Simulation summary

UPt4Ag [F-43m] by MS1 (remark: doubtful: the cells may be in different spin or electronic states, so their differences needn't come from the stated change) -> density of states within about 0.2 eV of the Fermi energy 0.985 states/eV per atom
RuCo2Ni [Cm], at 8 GPa by GGA-PBEsol -> lattice constant a 8.195 Å, length of lattice vector b 2.488 Å, lattice constant c 4.292 Å, density ρ 10.70 g/cm³, nearest-neighbor distance averaged over all atoms 2.444 Å, minimum first-shell distance around Ru 2.467 Å